Computed values

We ran r²SCAN+rVV10 shifted to the HSE06 gap on tetragonal MgGa2Te4 (space group No. 121) and found that its calculated onset above band gap is 0.13 eV, its onset of direct absorption at 10 per μm is 2.37 eV, its direct absorption at 589 nm is 5.2 per μm and its efficiency of an ideal solar cell 0.5 μm thick by direct absorption is 28.6 %. When rhombohedral Bi2Sn3Te6 (space group No. 166) is calculated with r²SCAN+rVV10 shifted to the HSE06 gap, the calculated onset above band gap is 0.09 eV, the onset of direct absorption at 10 per μm is 1.08 eV, the direct absorption at 589 nm is 120 per μm and the efficiency of an ideal solar cell 0.5 μm thick by direct absorption is 16.4 %. When monoclinic NaPb2SbBr8 (space group No. 10) is calculated with r²SCAN shifted to the HSE06 gap with spin–orbit coupling, the calculated onset above band gap is 0.48 eV, the onset of direct absorption at 10 per μm is 2.71 eV, the direct absorption at 589 nm is 0.00 per μm and the efficiency of an ideal solar cell 0.5 μm thick by direct absorption is 7.2 %. We ran r²SCAN+rVV10 shifted to the HSE06 gap on tetragonal Pb3SnTe4 (space group No. 123) and found that its calculated onset above band gap is 0.28 eV, its onset of direct absorption at 10 per μm is 1.31 eV, its direct absorption at 589 nm is 89 per μm and its efficiency of an ideal solar cell 0.5 μm thick by direct absorption is 18.3 %.